Simulation summary

metal-ferroelectric-metal stack of (001)-oriented P4mm PbTiO₃ and Pt(001) electrodes at zero bias, 25 cation planes thick, ending in PbO, fcc Pt strained to fit the film, abrupt single-domain model by PBEsol on r2SCAN+rVV10 geometries (remark: not checked against measurements) → Ez in the film (+z along the out-of-plane polarization) -0.6 MV/cm
a shorted capacitor of wurtzite Al0.67Sc0.33N (0001) between Si-ended CoSi2(111) electrodes, 8 cation planes thick, ordered alloy with zigzag chains of the rarer cation, fluorite-type CoSi2 strained to fit the film, abrupt single-domain model by r2SCAN+rVV10 (remark: not checked against measurements; an electrode reconstructed) → Ez in the film (+z along the out-of-plane polarization) 1.0 MV/cm
shorted thin-film capacitor of wurtzite-structured GaN(0001) with Zr-terminated ZrN(111) as top and bottom electrodes, monodomain ferroelectric 8 cation layers thick, rocksalt-structured ZrN strained to be commensurate with it, sharp interfaces by r2SCAN+rVV10 (remark: not checked against measurements; carriers spilled into the film in r2SCAN+rVV10, so barriers and fields reflect a pinned band edge, not the interface) → Ez in the film (+z along the out-of-plane polarization) 10.2 MV/cm
(001)-oriented SrRuO₃/P4mm-PbTiO₃/SrRuO₃ heterostructure with SrO-terminated electrodes under short-circuit boundary conditions, 17 cation planes thick, ending in TiO2, cubic perovskite SrRuO3 strained to fit the film, abrupt single-domain model, with Zr in place of all the outermost cations at its top interface, polarized toward the top interface by LDA on r2SCAN+rVV10 geometries (remark: not checked against measurements; sensitive to spin; a band edge is near the Fermi level in r2SCAN+rVV10, so carriers may spill into the film) → Ez in the film (+z along the out-of-plane polarization) -4.3 MV/cm
wurtzite Al₀.₆₇Sc₀.₃₃N(0001) capacitor with short-circuited Al(111) electrodes, 8 cation planes thick, ordered alloy with zigzag chains of the rarer cation, fcc Al strained to fit the film, abrupt single-domain model, with 1/3 H added for each outermost cation at its top interface, polarized away from the top interface by PBEsol on r2SCAN+rVV10 geometries (remark: not checked against measurements; an electrode reconstructed) → Ez in the film (+z along the out-of-plane polarization) 0.7 MV/cm
shorted thin-film capacitor of wurtzite-structured AlN(0001) with Nb-terminated NbN(111) as top and bottom electrodes, monodomain ferroelectric 8 cation layers thick, rocksalt-structured NbN strained to be commensurate with it, sharp interfaces by PBEsol in Quantum ESPRESSO on r2SCAN+rVV10 geometries (remark: not checked against measurements; an electrode reconstructed) → Ez in the film (+z along the out-of-plane polarization) -2.8 MV/cm
shorted capacitor of wurtzite Al0.67Sc0.33N (0001) on Pt(111) and under Al(111), 8 cation planes thick, ordered alloy with zigzag chains of the rarer cation, fcc Pt and fcc Al strained to fit the film, abrupt single-domain model, polarized toward the top interface by TASK on r2SCAN+rVV10 geometries (remark: not checked against measurements) → Ez in the film (+z along the out-of-plane polarization) -4.6 MV/cm
short-circuited Au(111)/Hf₀.₅Zr₀.₅O₂(001)/Au(111) capacitor with a polar Pca2_1 film, 8-cation-plane slab with ordered cations, fcc Au epitaxially strained to the slab, atomically abrupt contacts, no domain walls, zero of polarization at cubic fluorite by PBEsol on r2SCAN+rVV10 geometries (remark: not checked against measurements; an electrode reconstructed) → Ez in the film (+z along the out-of-plane polarization) -0.3 MV/cm
a shorted capacitor of polar (Pca21) HfO2 (001) between VO2-ended SrVO3(001) electrodes, 8 cation planes thick, cubic perovskite SrVO3 strained to fit the film, abrupt single-domain model, polarization counted from cubic fluorite by RPBE on r2SCAN+rVV10 geometries (remark: not checked against measurements; the electrode is strained by up to 7.2%; an electrode reconstructed; sensitive to spin) → Ez in the film (+z along the out-of-plane polarization) 3.3 MV/cm
a shorted capacitor of tetragonal (P4mm) KNbO3 (001) between VO2-ended SrVO3(001) electrodes, 17 cation planes thick, ending in KO, cubic perovskite SrVO3 strained to fit the film, abrupt single-domain model by LDA on r2SCAN+rVV10 geometries (remark: not checked against measurements; sensitive to the k-mesh; sensitive to spin; carriers spilled into the film in r2SCAN+rVV10, so barriers and fields reflect a pinned band edge, not the interface) → Ez in the film (+z along the out-of-plane polarization) -0.5 MV/cm
shorted thin-film capacitor of wurtzite-structured Al₀.₆₇Sc₀.₃₃N(0001) with N-terminated VN(111) as top and bottom electrodes, single-domain film of 8 cation layers, zigzag-chain ordering of the minority cation, abrupt interfaces, rocksalt VN coherently strained to the film by self-consistent HSE06 on r2SCAN+rVV10 geometries (remark: not checked against measurements; an electrode reconstructed; sensitive to spin; a hybrid is unreliable in the metal) → Ez in the film (+z along the out-of-plane polarization) -0.2 MV/cm
(001)-oriented SrRuO₃/P4mm-BaTiO₃/SrRuO₃ heterostructure with RuO₂-terminated electrodes under short-circuit boundary conditions, 17 cation planes thick, ending in BaO, cubic perovskite SrRuO3 strained to fit the film, abrupt single-domain model, with Ca in place of all the outermost cations at its top interface, polarized toward the top interface by PBEsol on r2SCAN+rVV10 geometries (remark: not checked against measurements; sensitive to spin; a band edge may be pinned at the Fermi level) → Ez in the film (+z along the out-of-plane polarization) -2.0 MV/cm
short-circuited W(110)/Hf₀.₅Zr₀.₅O₂(001)/W(110) capacitor with a polar Pca2_1 film, 8 cation planes thick, ordered alloy, bcc W strained to fit the film, abrupt single-domain model, polarization counted from cubic fluorite, with Ti in place of all the outermost cations at its top interface, polarized away from the top interface by TASK on r2SCAN+rVV10 geometries (remark: not checked against measurements) → Ez in the film (+z along the out-of-plane polarization) 0.8 MV/cm
short-circuited TiN(111)/Hf₀.₅Zr₀.₅O₂(001)/TiN(111) capacitor with a polar Pca2_1 film and Ti-terminated electrodes, film thickness 10 cation planes, ordered cation arrangement, misfit strain taken up by rock-salt TiN, sharp interfaces, no domain walls, P measured from cubic fluorite by RPBE on r2SCAN+rVV10 geometries (remark: not checked against measurements; the film became distorted at an interface) → Ez in the film (+z along the out-of-plane polarization) -1.4 MV/cm
metal-ferroelectric-metal stack of (001)-oriented P4mm BaTiO₃ and Pt(001) electrodes at zero bias, abrupt interfaces, fcc Pt metal strained to match a single-domain, TiO₂-terminated film of 17 cation planes, biaxial film strain -3% by r2SCAN+rVV10 (remark: not checked against measurements; a band edge is near the Fermi level in r2SCAN+rVV10, so carriers may spill into the film) → Ez in the film (+z along the out-of-plane polarization) -1.8 MV/cm
short-circuited Ru(0001)/Hf₀.₅Zr₀.₅O₂(111)/Ru(0001) capacitor with a polar Pca2_1 film, 6 cation planes thick, ordered alloy, at -2% biaxial strain, hcp Ru strained to fit the film, abrupt single-domain model, polarization counted from cubic fluorite by r2SCAN+rVV10 (remark: not checked against measurements) → Ez in the film (+z along the out-of-plane polarization) 1.6 MV/cm
a shorted capacitor of polar (Pca21) ZrO2 (001) between NiO2-ended LaNiO3(001) electrodes, 8 cation planes thick, cubic perovskite LaNiO3 strained to fit the film, abrupt single-domain model, polarization counted from cubic fluorite by RPBE on r2SCAN+rVV10 geometries (remark: not checked against measurements; the electrode is strained by up to 5.7%; an electrode reconstructed; carriers spilled into the film in r2SCAN+rVV10, so barriers and fields reflect a pinned band edge, not the interface) → Ez in the film (+z along the out-of-plane polarization) -1.5 MV/cm
a shorted capacitor of polar (Pca21) Hf0.5Zr0.5O2 (001) between Si-ended CoSi2(001) electrodes, 10 cation planes thick, ordered alloy, fluorite-type CoSi2 strained to fit the film, abrupt single-domain model, polarization counted from cubic fluorite by r2SCAN+rVV10 (remark: not checked against measurements; the electrode is strained by up to 5.1%) → Ez in the film (+z along the out-of-plane polarization) -0.2 MV/cm
BaTiO₃(001) thin-film capacitor (polar tetragonal P4mm phase) with Ir-terminated IrAl(001) electrodes at zero bias (short circuit), 16 cation planes thick, ending in TiO2 below and BaO above, CsCl-type IrAl strained to fit the film, abrupt single-domain model, polarized away from the top interface by LDA on r2SCAN+rVV10 geometries (remark: not checked against measurements; the electrode is strained by up to 6.2%; carriers spilled into the film in r2SCAN+rVV10, so barriers and fields reflect a pinned band edge, not the interface) → Ez in the film (+z along the out-of-plane polarization) 0.3 MV/cm
MFM capacitor of P4mm-phase PbZr₀.₅Ti₀.₅O₃ (001) with its O-terminated RuO₂(101) top and bottom electrodes shorted, 11 cation planes thick, ending in PbO, ordered alloy, rutile RuO2 strained to fit the film, single domain by r2SCAN+rVV10 (remark: not checked against measurements; the electrode is strained by up to 5.5%; an interface reacted) → Ez in the film (+z along the out-of-plane polarization) -4.0 MV/cm
(001)-oriented SrIrO₃/P4mm-PbZr₀.₅Ti₀.₅O₃/SrIrO₃ heterostructure with IrO₂-terminated electrodes under short-circuit boundary conditions, 17 cation planes thick, ending in PbO, ordered alloy, cubic perovskite SrIrO3 strained to fit the film, abrupt single-domain model by RPBE on r2SCAN+rVV10 geometries (remark: not checked against measurements; sensitive to spin) → Ez in the film (+z along the out-of-plane polarization) -3.4 MV/cm
short-circuited capacitor of (100)-oriented tetragonal ZrO₂ (space group P42/nmc) with (110)-oriented tungsten electrodes, 8 cation planes thick, clamped to the polar phase's lattice, pseudocubic indices, fourfold axis in the plane along the polar phase's long axis, bcc W strained to fit the film, abrupt single-domain model by TASK on r2SCAN+rVV10 geometries (remark: not checked against measurements) → strength of the electric field in the film perpendicular to its plane 0.6 MV/cm
shorted thin-film capacitor of wurtzite-structured Al₀.₇₅Sc₀.₂₅N(0001) with N-terminated ZrN(111) as top and bottom electrodes, thickness: 8 cation planes, alloy ordering: zigzag chains of the minority cation, electrodes: B1 ZrN strained to the film, domain state: single by TASK on r2SCAN+rVV10 geometries (remark: not checked against measurements; an electrode reconstructed; an interface reacted) → Ez in the film (+z along the out-of-plane polarization) -3.4 MV/cm
metal-ferroelectric-metal stack of (001)-oriented P4mm KNbO₃ and Ir(001) electrodes at zero bias, 17 cation planes thick, ending in NbO2, fcc Ir strained to fit the film, abrupt single-domain model by TASK on r2SCAN+rVV10 geometries (remark: not checked against measurements; sensitive to the k-mesh; carriers spilled into the film in r2SCAN+rVV10, so barriers and fields reflect a pinned band edge, not the interface) → Ez in the film (+z along the out-of-plane polarization) -2.7 MV/cm